First-principles data

With r²SCAN, we obtain for LaYFe4B4 (space group P4/mmm) a heat of formation of -0.3 eV atom⁻¹. Calculations on Nb₂NClF₆ (space group Pma2) with DD-r2SCANH with spin-orbit coupling yield a calculated energy gap of 3.8 eV. With r²SCAN, we obtain for BPN₂ (space group P2₁) a heat of formation of -0.6 eV atom⁻¹. With r²SCAN, we obtain for IrCu₂O₃ (space group C2/m) a theoretical density of 8.64 g/cc, an energy relative to the most stable decomposition products of 120 meV atom⁻¹, an E_coh of 4.54 eV atom⁻¹ and a N(EF) of 0.31 per eV per atom. With at 0 K, r2SCAN, we obtain for NaNbSi₂O₇·3H₂O (space group P1) a maximum clamped Pockels coefficient r^S of 15.73 pm/V, a best-direction ratio of clamped n³r to the dielectric constant along the field of 8.99 pm/V and a maximum n³r (clamped) of 84.8 pm/V. Calculations on Ca3SnGe2Te6 (space group Pm) with HSE06 yield a calculated energy gap of 1.1 eV. Calculations on Al₄Sb₂O₉ (space group P3̄c1) with r²SCAN yield a total magnetic moment per atom of 0.0 Bohr magnetons per atom. With r²SCAN, we obtain for CrVSi₄ (space group F222) a heat of formation of -0.3 eV atom⁻¹.